Formula; Space group; Case; Functional; Strain normal to the (001) plane [%]
WCo3Si5; #119; (001) plane strained biaxially by -0.8%; DFT-r2SCAN; 0.898
FeTi2Ga2; #127; (001) plane strained biaxially by +3%; DFT-PBEsol; -3.070
Sr3NiN2O; #123; (001) plane strained biaxially by -0.75%; DFT-r2SCAN; 0.329
tetragonal BiOBr; #129; (001) plane strained biaxially by -4.5%; HSE06+D3; 5.831
MnCu4S5; #82; (001) plane strained biaxially by +1%; DFT-PBEsol; -1.414
MnGaGe; P4/nmm; +1% biaxial strain in the (001) plane; DFT-PBEsol; -0.561
TiCo4Ge3; I4/mmm; -2.4% biaxial strain in the (001) plane; DFT-PBEsol; 4.788
Co2NiGa3; P4/mmm; -1% biaxial strain in the (001) plane; DFT-r2SCAN; 1.734